{"formula": "monoclinic AgGeTeO6", "sg": "No. 15", "xc": "DFT-r2SCAN", "single-axis rms displacement u_rms (Ag, 0 K) [Å]": 0.037, "single-axis rms displacement u_rms (Ge, 0 K) [Å]": 0.035, "single-axis rms displacement u_rms (Te, 0 K) [Å]": 0.029, "single-axis rms displacement u_rms (O, 0 K) [Å]": 0.054}